compound  space group  theory  result
monoclinic ThGeN  P2₁/m, no. 11  r²SCAN  volume per atom 20.4 Å³ per atom
cubic AuAl₃₁  Pm3̄m, no. 221  r²SCAN  enthalpy of formation -0.01 eV/atom